Simulation summary

compound & symmetry & theory & calculated widest gap near the Fermi level [eV] & calculated gap between filled and empty levels [eV] & lab value \\
\hline
tetragonal germanium disulphide & I-42d, #122 & evGW@r2SCAN & 4.438 & 4.438 & GeS2 (amorphous): optical gap = 3.2 eV (298 K, approximate) \\